{"formula": "elementary step CH3CH2I* → C2H5* + I* on Cl-covered Mo(110) with 8.9 preadsorbed Cl atoms per nm²", "case": "slab area 1.12 × 10⁻¹⁴ cm² per cell", "xc": "harmonic transition-state theory on RPBE//rev-vdW-DF2", "remark": "the barrier may be too high, as the path starts above the reactants' lowest state; the saddle is mainly another motion than the bond's breaking", "log10 of the reaction probability per collision from the gas (300 °C, if the layer doesn't block it)": -29.5}
{"formula": "gallium mononitride", "case": "As-for-N substitution adjacent to a B-for-Ga substitution (As_N–B_Ga), charge +1, spin 1/2, about Cs symmetry, nucleus: Ga with 4 N at 1.93 to 2.01 Å, 4.77 Å from the atom with the most spin, mean of 2 alike", "xc": "hybrid DFT (HSE06)", "quadrupole coupling eQVzz/h of ⁶⁹Ga [MHz]": 18.4, "field-gradient asymmetry η": 0.15, "net spin on the atom (in its Voronoi cell) [electrons]": 0.010, "net s spin on the atom (in its PAW sphere) [electrons]": 0.001, "net p spin on the atom (in its PAW sphere) [electrons]": 0.009, "net d spin on the atom (in its PAW sphere) [electrons]": 0.004}
{"formula": "diamond cubic Si", "sg": "Fd-3m", "case": "N on Si's site next to Se on Si's site, charge 0, spin 1/2, about C3v symmetry, nucleus: Si with 4 Si at 2.35 to 2.41 Å, 5.91 Å from the atom with the most spin, mean of 6 alike", "xc": "r2SCAN on HSE06 geometries", "remark": "the cell is far too small for this state; sensitive to the k-mesh; the isotropic part lacks core polarization", "isotropic ²⁹Si hyperfine coupling a [MHz]": -14.7, "axial ²⁹Si hyperfine coupling b (A∥ = a + 2b) [MHz]": -0.59}
{"formula": "O_i near the interfaces of the Hf0.5Zr0.5O2/SiO2/Si(001) stack", "case": "2.8 Å into the amorphous Hf0.5Zr0.5O2 from interface 2, the first interface of SiO2 with Hf0.5Zr0.5O2, bonded to 2 Hf + 1 Zr at charge -2, Fermi level at the VBM of Si, against O2 molecules", "xc": "HISS", "remark": "one site in one model; the defect moves or rebonds away from this site; not checked against measurements", "formation energy (charge -2) [eV]": -2.12}
{"formula": "non-crystalline ZrO2", "case": "reaction Zr-O + HBr → Zr-Br + H-O of one molecule with one Zr-O bond, one representative bond of length 2.38 Å between the attacked Zr (bound to 6 O) and the departing O (bound to 4 Zr, at 86°, 92° and 92° to the bond)", "xc": "PBE0-D3(BJ) on r2SCAN+rVV10 geometries", "remark": "a learned potential made the glass; the molecule falls apart with no barrier", "calculated gap of the cell at Γ (in the product) [eV]": 5.12}
{"formula": "La_Ti in an amorphous HfO2/amorphous SiO2 stack between TiN(001) electrodes with 1.7 excess O per nm²", "case": "0.6 Å from the electrode's outer plane at interface 1 (with the amorphous HfO2), at a site bonded to 5 N + 1 O, 8.6×10¹³ per cm²", "xc": "DFT (r2SCAN)", "remark": "one site in one model; only its sign was checked against measurements", "shift of the electron barrier (positive if the effective work function rises) [eV]": -0.08}
{"formula": "Pb-doped GaAs (F-43m, 6.9×10²⁰ cm⁻³, 3.12% of Ga sites substituted)", "case": "neutral dopants on a regular lattice, r2SCAN cell of the dopant-free crystal, SOC off", "xc": "DFT (r2SCAN)", "remark": "not checked against measurements; its carriers are neither clearly free nor bound", "energy of the conduction valley at L relative to the band edge (undoped host) [eV]": 0.409}
{"formula": "S-on-Si substitution at the tetragonal-MoSi2(110)/Ti(0001) coincidence interface", "case": "replacing silicon 0.5 Å away from the interface, one solute atom every 0.71 nm², titanium strained 2.8% and 2.5% to fit a 4:9 ratio of surface cells at 0.1° rotation", "xc": "DFT (r2SCAN)", "remark": "not checked against measurements; an idealized interface, with no sites tried inside the Ti; a lower structure may exist; a lower, rearranged form isn't counted", "segregation energy from a substitutional site in bulk MoSi2 (negative if bound) [eV]": -1.46}
{"formula": "amorphous multicomponent oxide with In, Ga and Zn cations in a mole ratio of 1:4:1", "case": "In atom (bonded to 5 O at 2.11 to 2.22 Å), melt-quench model no. 7, without defects", "xc": "DFT (r2SCAN)", "remark": "such values missed their lab check, which had only other elements; a learned potential made the glass", "quadrupole coupling C_Q of ¹¹⁵In [MHz]": 265, "field-gradient asymmetry η": 0.40}
{"formula": "F-terminated m-HfO2(-111) (18.3 F nm⁻²)", "case": "reaction Hf* + F* + Si(CH3)3(OCH3)(g) → Hf(OCH3)* + SiF(CH3)3(g) at a top Hf atom (originally bonded to 6 F; already out on the surface, 6.3 Å from its lattice site), rebuilt surface structure, A_cell = 1.31 nm²", "xc": "ωB97M-V//r2SCAN+rVV10", "remark": "not checked against measurements; includes a rearrangement of the surface; the surface has many rebuilt forms, and lower ones may exist; the surface is metastable, as it has a lower form", "reaction energy of the ligand's uptake [eV]": -0.46}
{"formula": "non-crystalline In2O3", "case": "one H2O molecule, at rest in the deepest energy well of a single cell, centered 1 Å from the closest atom of the undisturbed matrix, with a closest contact of 1.32 Å between H and O", "xc": "r2SCAN+rVV10", "remark": "a learned potential made the glass; bonds of the glass change; for the intact gas, which may also react with the glass", "harmonic wavenumber of the guest with the glass held still (highest mode) [cm-1]": 2860, "harmonic wavenumber of the guest with the glass held still (2nd highest mode) [cm-1]": 2010, "harmonic wavenumber of the guest with the glass held still (3rd highest mode) [cm-1]": 1610, "harmonic wavenumber of the guest with the glass held still (4th highest mode) [cm-1]": 1160, "harmonic wavenumber of the guest with the glass held still (5th highest mode) [cm-1]": 1100, "harmonic wavenumber of the guest with the glass held still (6th highest mode) [cm-1]": 880}
{"formula": "H-terminated 4H-SiC(0001) (one H per surface Si atom)", "case": "etch step (*C)3Si• + CH2F2(g) → (*C)3SiF + CH2F(g) (the dangling bond taking F from CH2F2), simulation box with 0.98 nm² in-plane area", "xc": "r2SCAN+rVV10", "remark": "on the hexagonally stacked one of this polytype's two terraces; charges from the smooth valence density", "Bader charge of the reacting Si atom at the transition state [e]": 2.43, "Bader charge of the reacting C atom at the transition state [e]": 0.81, "Bader charge of the reacting F atom at the transition state [e]": -0.67}
{"formula": "a proton bound to O at the head-to-tail 90° domain wall on (011) in polar orthorhombic (Pca21) Hf0.5Zr0.5O2", "case": "a twin that exchanges b and c, by the operation (a,c,b), cations ordered in planes that alternate along a, charge +1, defect at (0.25, 0.75, 0.75) of the non-polar parent's cell, 3-fold O site, one defect per 75 Å² of wall, wall moving with oxygen staying in its cation tetrahedron", "xc": "r2SCAN on r2SCAN+rVV10 geometries", "remark": "not checked against measurements; the periodic cell distorts the wall's potential step; the wall slides freely from some places; uncorrected for its images' field, which can attract the wall", "highest overall climb for the wall to pass the defect (easier direction) [eV]": 0.417, "highest overall climb for the wall to pass the defect (harder direction) [eV]": 0.621}
{"formula": "SiHCl2 on Si-terminated tetragonal WSi2(112) with 14.5 preadsorbed F atoms per nm²", "case": "slab area 1.24 × 10⁻¹⁴ cm² per cell", "xc": "rev-vdW-DF2", "remark": "the surface itself rearranges; the layer rearranges into a higher form than its reference, and a lower one may exist; the layer has a lower arrangement that the search missed; may include a further rebuilding of the surface", "shortest bond from adsorbate Si to surface Si [Å]": 2.42, "longest Cl-Si bond length within the adsorbate [Å]": 2.08, "Si-H bond length within the adsorbate [Å]": 1.48}
{"formula": "amorphous multicomponent oxide with In, Ga and Zn cations in a mole ratio of 2:1:3", "case": "O atom (neighbours Ga at 1.87 Å (which has 4 O), Ga at 1.92 Å (4 O), Zn at 2.00 Å (4 O); 1.8 Å from the defect) at an O vacancy (charge +2; the missing O was bonded to 1 In, 1 Ga and 2 Zn; nearest metals Zn at 2.2 Å, Ga at 2.3 Å, Zn at 2.4 Å, In at 2.6 Å and Zn at 3.4 Å)", "xc": "r2SCAN ΔSCF", "remark": "not checked against measurements; a learned potential made the glass; without the cell's charged background, about 0.2 eV higher per unit of positive charge", "core-level O 1s binding-energy shift (relative to its element's mean in the defect-free film) [eV]": 0.43}
{"formula": "initially bare Pd(111), after adsorbing 30.5 F per nm²", "case": "0.79 nm² cell", "xc": "RPBE//r2SCAN+rVV10", "remark": "a rebuilt layer, which a real surface needn't reach; its electronic state is in doubt; r2SCAN+rVV10 missed its lab check on level shifts; r2SCAN+rVV10's magnetism here may be an artefact", "work function [eV]": 6.32, "change in work function from the unmodified surface [eV]": 1.29}
{"formula": "BiSbTe3", "sg": "P2/m", "case": "interstitial C (C_i), ordered alloy", "xc": "r2SCAN+rVV10", "remark": "a lower state may be missing; the spin is unsure", "unpaired electrons (charge +3)": 1, "unpaired electrons (charge +2)": 0.0, "unpaired electrons (charge -2)": 0.0}
{"formula": "reconstructed, unterminated β-Si3N4(0001) slab", "case": "one impact of a neutral 75 eV Ar atom, normal incidence, aimed 0.1 Å from the highest Si atom, along a line passing 0.10 Å from Si 0.6 Å below the top and 1.66 Å from N at the top, slab at 0 K", "xc": "r2SCAN molecular dynamics", "remark": "not checked against measurements; the slab is thin for this impact; one trajectory, not a mean", "kinetic energy of the reflected Ar [eV]": 1.77, "share of its energy that the reflected Ar keeps [%]": 2.4, "exit angle of the reflected Ar (from the normal) [degrees]": 25, "scattering angle of the reflected Ar (from its incident direction) [degrees]": 155}
{"formula": "wurtzite AlN", "sg": "P63mc", "case": "Be on Al's site next to a vacancy of N, net spin 0 μB at charge 0 and 1 μB at charge -1", "xc": "hybrid DFT (HSE06)", "remark": "such energies were too low in their lab check", "vertical photoionization energy (electron release from charge -1) [eV]": 1.34, "vertical emission energy if radiative (hole capture at charge -1) [eV]": 4.26}
{"formula": "polar orthorhombic (Pca21) ZrO2 with Y on 6.25% of the cation sites and V on 6.25% of the cation sites", "case": "stress-free, one quasi-random Zr28Y2V2O64 cell", "xc": "DFT (LDA)", "remark": "linear only in small fields", "mean static permittivity (at fixed strain)": 32.7, "static permittivity along the long axis a (at fixed strain)": 31.3, "static permittivity along b (at fixed strain)": 30.0, "static permittivity along the polar axis c (at fixed strain)": 36.8}
{"formula": "bare Si0.5Ge0.5(100), with buckled dimers (p(2×2))", "case": "O atom (bonded to 2 Si of the surface; one of 3 alike) of reacted O3 (split into 3 × O (on Si)), coverage 0.82 per nm²", "xc": "PBEsol ΔSCF on r2SCAN+rVV10 geometries", "remark": "one random arrangement of the alloy; other products may be lower", "core-level O 1s binding energy (from the vacuum level of the adsorbate-free surface, calibrated to one measured line) [eV]": 536.06}
{"formula": "clean rutile TiO2(110)", "case": "ordered monolayer of the amine C10H6F17N (R-NH2 → RNH2*, R = 1H,1H,2H,2H-perfluorodecyl), areal density 3.49 nm⁻², 2-molecule supercell", "xc": "rev-vdW-DF2", "remark": "not checked against measurements; sensitive to the slab's thickness", "reaction energy per molecule (from the uncoated surface and the gas, negative if favourable) [eV]": -1.81, "reaction energy per area (from the uncoated surface and the gas, negative if favourable) [eV/nm²]": -6.3}
{"formula": "cristobalite-like germanium(IV) selenide", "sg": "I-42d", "case": "Pd-for-Ge substitution (Pd_Ge)", "xc": "G0W0@r2SCAN + r2SCAN+rVV10 relaxation energies", "remark": "less sure for a partly filled d or f shell; a charge may not be stable; not converged with the cell's size; not checked against measurements", "transition level above valence band (-2/-3) [eV]": 2.48}
{"formula": "Mo3Al", "sg": "Pm-3n", "case": "Be-for-Mo substitution (Be_Mo), chemical potentials bounded by the elemental phases or spontaneous vacancy formation, competing compounds not considered", "xc": "optB86b-vdW on r2SCAN geometries", "remark": "not checked against measurements", "solution energy (Mo-rich, Be from bulk Be) [eV]": 1.67, "solution energy (Al-rich, Be from bulk Be) [eV]": 1.36}
{"formula": "normal As–As bond plus one extra N atom near the interface of Al2O3 with As-terminated In0.5Ga0.5As(001)", "case": "1.2 Å below the upper Al2O3/As-terminated In0.5Ga0.5As(001) interface (interface 1), in the In0.5Ga0.5As", "xc": "hybrid DFT (HSE06)", "remark": "one site in one model", "net spin moment (charge state 0) [μB]": 1, "length of the N atom's shortest bond, to As (charge state 0) [Å]": 1.812, "intrinsic atomic orbital (IAO) charge of the N atom (charge state 0) [e]": -0.95, "largest Hirshfeld spin of one atom, on As (charge state 0) [μB]": 0.67}
{"formula": "shorted thin-film capacitor of wurtzite-structured Al0.67Sc0.33N(0001) with Ti-terminated TiN(111) as top and bottom electrodes", "case": "thickness 8 cation planes, minority-cation zigzag chains, B1 TiN at the film's in-plane lattice, abrupt single-domain model, top electrode's interfacial metal atoms all swapped for Ru, P pointing up, toward the top interface", "xc": "RPBE on r2SCAN+rVV10 geometries", "remark": "the same calculation in HSE06 missed its lab check; the electrode is strained by up to 5.6%", "electron barrier (interface that the polarization points away from) [eV]": 0.56, "electron barrier (interface that the polarization points toward) [eV]": 1.58, "hole barrier (interface that the polarization points away from) [eV]": 2.44, "hole barrier (interface that the polarization points toward) [eV]": 1.42}
{"formula": "gas-phase dissociative electron attachment e⁻ + La(iPr-fmd)3 → La(iPr-fmd)2⁻ + iPr-fmd", "case": "iPr-fmd: N,N'-diisopropylformamidinato", "xc": "ωB97M-V//ωB97X-D3(BJ)", "remark": "not checked against measurements", "thermochemical threshold energy at 0 K [eV]": 4.94}
{"formula": "GaN in the flat-layer P6_3/mmc-type hexagonal structure (planarity imposed), with Mg on 6.25% and W on 2.08% of cation sites", "case": "zero pressure, one Ga44Mg3WN48 SQS", "xc": "r2SCAN+rVV10", "effective coordination number of Ga": 3.6, "mean bond length of Ga [Å]": 1.946, "effective coordination number of Mg": 4.1, "mean bond length of Mg [Å]": 2.065, "effective coordination number of W": 4.1, "mean bond length of W [Å]": 1.909}
{"formula": "otherwise hydrogen-terminated Ge(001) 2x1 surface", "case": "reaction F* + H* → HF(g) (recombinative desorption) at the two atoms of one dimer (Ge-F and Sn-H), slab model with a 2.56 nm² lateral cell", "xc": "rev-vdW-DF2//r2SCAN+rVV10", "remark": "r2SCAN+rVV10 missed its lab check on barriers", "activation barrier [eV]": 1.43, "reverse barrier (from the adsorbed products) [eV]": 0.61}
{"formula": "amorphous In-Ga mixed oxide with a molar In-to-Ga ratio of 1:2", "case": "O atom (neighbours Ga at 1.80 Å (which has 3 O), Ga at 1.85 Å (4 O), In at 2.25 Å (5 O); 5.47 Å from the defect) at an O vacancy holding one H (charge 0; as H on metal; the missing O was bonded to 2 In and 2 Ga; nearest metals Ga at 1.7 Å, Ga at 2.3 Å, In at 2.4 Å, In at 2.6 Å and Ga at 3.6 Å)", "xc": "LAK on r2SCAN geometries", "remark": "not checked against measurements; a learned potential made the glass; it may ionize in a larger cell; this form is never the stable one in HSE06", "isotropic ¹⁷O hyperfine coupling [MHz]": -137, "principal ¹⁷O hyperfine value (smallest in size) [MHz]": -121, "principal ¹⁷O hyperfine value (middle in size) [MHz]": -121, "principal ¹⁷O hyperfine value (largest in size) [MHz]": -169}
{"formula": "OsAl", "sg": "Pm-3m", "case": "interstitial P (P_i), lowest-energy site, P coordinated by 2 Al and 4 Os, P from PH3 with H2 as by-product", "xc": "RPBE on rescaled r2SCAN geometries", "remark": "not checked against measurements", "solution energy (without zero-point energy) [eV]": 3.62, "solution energy (with zero-point energy from r2SCAN) [eV]": 3.49}
{"formula": "amorphous InGaZnO4 (cooled at 270 K/ps)", "case": "In atom (bonded to 6 O; 2.79 Å from the defect) at an O vacancy (charge +2; the missing O was bonded to 1 In and 2 Ga; nearest metals Ga at 2.0 Å, In at 2.1 Å, In at 2.8 Å, Ga at 3.0 Å and Ga at 3.1 Å)", "xc": "DFT (r2SCAN)", "remark": "such values missed their lab check, which had only other elements; a learned potential made the glass", "quadrupole coupling C_Q of ¹¹⁵In [MHz]": 54, "field-gradient asymmetry η": 0.81}